Formula	Space group	Case	Method	Remark	Result	experiment
Sn2Se3	R-3	-	PET-MAD-S 1.6 (machine-learned potential)	-	heat of formation -0.34 eV/atom	-
MgZn5Se2Te4	No. 156	ε_biax = +2.4% in the (0001) plane	HSE06	-	calculated minimum direct energy gap 1.714 eV; hole effective mass (harmonic mean over directions) 0.344 m₀; strain energy 9.241 meV/atom; average in-plane normal stress (+ tensile, − compressive) 2.168 GPa	-
Mg2PbCl6	No. 162	ε_biax = +1.5% in the (0001) plane	r2SCAN	doubtful	me* 0.89 m₀	-
LaLuAg2O6	No. 155	-	PBEsol	-	volume 12.7 Å³/atom	-
Zr2VS4Se2	No. 156	-	rev-vdW-DF2	-	magnetization M 0.10 μB/atom	-
In4NP2As	No. 156	-	WC	-	heat of formation -0.05 eV/atom	-
Hf3VCo4	No. 123	ε_biax = +1% in the (001) plane	PBEsol	-	magnetization M 0.52 μB/atom	-
Sb2O3	P63mc	at 12 GPa	B1WC	-	calculated electronic band gap 1.56 eV	Sb2O3 (phase not stated) at ambient pressure: band gap = 4.2 eV
LaPt4Al2	No. 139	-	MACE-MPA-0 (machine-learned potential)	-	stiffness matrix element C44 23.06 GPa; Poisson's ratio νH in the Hill approximation 0.404; isotropic aggregate VP 3.685 km/s; vt (polycrystal) 1.478 km/s; elastic Debye temperature θD 190.8 K	-
scheelite-type BaWO4	No. 88	sheared by +6.75% between the [001] and [110] axes	r2SCAN	-	strain energy 6.815 meV/atom; τ 1.887 GPa	-
Ge2H6O2S	No. 63	-	HSE06+D3	-	volume 14.4 Å³/atom	-
HfZrTi2Se8	-	sheet, +1% uniaxial strain in its plane, at right angles to a shortest lattice vector, other dimensions held	N12-SX	-	calculated electronic band gap 0.66 eV	-